First-principles data

With DFT-LDA, we obtain for GaSbOS2 [#129] an average DOS within approximately ±0.2 eV of the Fermi level of 0.189 states/eV per atom.
With optB86b-vdW+U, we obtain for AuBaGe [#187] an average DOS within approximately ±0.2 eV of the Fermi level of 0.862 states/eV per atom and a mean carrier speed at the Fermi energy of 3.333 10⁵ m/s.